Compound; Symmetry; System; Functional; net magnetic moment of the simulation cell (spin only) [μB]; Maximum local spin moment [μB]
LiTi3O6; R3, No. 146; V_Ti^{0} center (site 3 of 3), 40-atom cell; DFT-PBEsol; 0.000; 0.000